Computed values

formula & case & functional & remark & log₁₀ of the desorption rate coefficient in s⁻¹ at 200 °C & log₁₀ of the desorption rate coefficient in s⁻¹ at 300 °C & log₁₀ of the desorption rate coefficient in s⁻¹ at 400 °C \\
\hline
Al(acac)(CH$_{3}$)$_{2}$/Rh(111) & acac: acetylacetonate & detailed balance with unit sticking on rev-vdW-DF2 & this method missed its lab check on binding energies; a bond is so stretched that an adsorbate may be little more than its pieces; some starts fell apart, so it may be short-lived & -2.6 & 1.5 & 4.4 \\
CH$_{3}$CH$_{2}$CHCH$_{2}$ on the Si-terminated PtSi(011) surface (axes b < a < c) & - & detailed balance with unit sticking on rev-vdW-DF2 & this method missed its lab check on binding energies & -0.5 & 2.7 & 5.0 \\